DFT results

trigonal BaSr₂Ti₃O₉ (space group P-3m1, #164) ((11-20)-plane biaxial strain: -1%) was studied in rigid-ion Morse (force field), where its atomic volume equals 12 Å³/atom.